hydroxylated anatase TiO₂(001) with 4.7 × 10¹⁴ terminal OH cm⁻² and 0.8 × 10¹⁴ adsorbed HF cm⁻², reaction HF(g) → HF(surface, split or whole), 1.28 nm² cell / RPBE//r2SCAN+rVV10 (remark: not checked against measurements; a rebuilt layer, which a real surface needn't reach) / mean reaction energy between zero coverage and this coverage: -0.80 eV
bare Cu(100) following hydrogen adsorption, 3.9 × 10¹⁴ cm⁻² H added, reaction 1/2 H2(g) → H(surface), 1.01 nm² cell / rev-vdW-DF2//r2SCAN+rVV10 (remark: r2SCAN+rVV10 missed its lab check) / mean reaction energy between zero coverage and this coverage: -0.10 eV / avg. reaction energy, initial coverage 1.0 nm⁻², final coverage as stated: -0.11 eV
bare Pt(110) following chlorine adsorption, 1.1 × 10¹⁴ cm⁻² Cl added, reaction Cl(g) → Cl(surface), 0.87 nm² cell / r2SCAN+rVV10 (remark: this method missed its lab check; its electronic state is in doubt; r2SCAN+rVV10's magnetism here may be an artefact) / mean reaction energy between zero coverage and this coverage: -3.47 eV
rearranged bare β-Si₃N₄(0001) after 3-for-1 replacement of nitrogen by chlorine (0.7 N replaced per nm²), reaction N(surface) + 3 HCl(g) → 3 Cl(surface) + NH3(g), 1.50 nm² cell / (RPA+rSE)@PBEsol//r2SCAN+rVV10 (remark: not checked against measurements; a rebuilt layer, which a real surface needn't reach; its edge-sharing tetrahedra may be unusually reactive) / mean reaction energy between zero coverage and this coverage: -6.12 eV
O/ML-MoS₂ at 5.7 O per nm², reaction 1/2 O2(g) → O(surface), 1.40 nm² cell / HSE06//r2SCAN+rVV10 (remark: not checked against measurements; a rebuilt layer, which a real surface needn't reach) / mean reaction energy between zero coverage and this coverage: -0.76 eV / avg. reaction energy, initial coverage 2.9 nm⁻², final coverage as stated: -1.22 eV
initially clean Si(100)-p(2×2) with buckled dimers after adsorption of 5.1 HF molecules per nm², reaction HF(g) → HF(surface, split or whole), 1.18 nm² cell / RPBE//r2SCAN+rVV10 (remark: r2SCAN+rVV10 missed its lab check on metals; a rebuilt layer, which a real surface needn't reach) / mean reaction energy between zero coverage and this coverage: -2.08 eV / avg. reaction energy, initial coverage 3.4 nm⁻², final coverage as stated: -1.03 eV
Cl-substituted a-InGaZnO₄ (initially bare, 0.9 O nm⁻² replaced, 2 Cl for each), reaction O(surface) + Cl2(g) → 2 Cl(surface) + 1/2 O2(g), 1.16 nm² cell / rev-vdW-DF2//r2SCAN+rVV10 (remark: not checked against measurements; one patch of a glass that a learned potential made) / mean reaction energy between zero coverage and this coverage: -1.98 eV
initially bare CoSi2(111), ending in a Si-Co-Si trilayer, after adsorbing 8.2 F per nm², reaction HF(g) → F(surface) + 1/2 H2(g), 1.10 nm² cell / r2SCAN+rVV10 (remark: not checked against measurements) / mean reaction energy between zero coverage and this coverage: -1.64 eV
initially clean α-Al₂O₃(0001) surface with 5.1 O atoms per nm² each replaced by 2 F, reaction O(surface) + F2(g) → 2 F(surface) + 1/2 O2(g), 1.37 nm² cell / RPBE//r2SCAN+rVV10 (remark: not checked against measurements) / mean reaction energy between zero coverage and this coverage: -5.31 eV
initially bare RuAl(110), after adsorbing 8.0 Cl per nm², reaction HCl(g) → Cl(surface) + 1/2 H2(g), 1.00 nm² cell / rev-vdW-DF2//r2SCAN+rVV10 (remark: r2SCAN+rVV10 missed its lab check; r2SCAN+rVV10's magnetism here may be an artefact) / mean reaction energy between zero coverage and this coverage: -1.33 eV
RuO₂(110), initially unterminated, after 7.7 O/nm² were exchanged for 2 Cl each, reaction O(surface) + 2 HCl(g) → 2 Cl(surface) + H2O(g), 1.18 nm² cell / RPBE//r2SCAN+rVV10 (remark: not checked against measurements; a rebuilt layer, which a real surface needn't reach; its electronic state is in doubt) / mean reaction energy between zero coverage and this coverage: -0.42 eV / avg. reaction energy, initial coverage 3.4 nm⁻², final coverage as stated: 0.29 eV
initially bare Ag(100), after adsorbing 3.0 Cl per nm², reaction Cl(g) → Cl(surface), 1.33 nm² cell / r2SCAN+rVV10 (remark: this method missed its lab check) / mean reaction energy between zero coverage and this coverage: -3.49 eV